Simulation summary

Ti<sub>8</sub>NiZn<sub>3</sub> intermetallic (space group P4/mmm) was studied in DFT-HSE06 (remark: doubtful: it includes the strain energy of another functional's geometry), where its formation energy from the elements equals -0.19 eV per atom. Within AM05, TaNb<sub>2</sub>W<sub>3</sub>Al<sub>2</sub> intermetallic (space group C2) (remark: doubtful: it includes the strain energy of another functional's geometry) is found to have a formation energy from the elements of -0.11 eV per atom. TiGeSe (space group P4/nmm) was studied in DFT-r2SCAN, where its formation energy from the elements equals -0.86 eV per atom. the silver bismuth selenide Ag<sub>3</sub>BiSe<sub>4</sub> (space group Pc) was studied in MACE-MPA-0 (machine-learned potential), where its formation energy from the elements equals -0.08 eV per atom.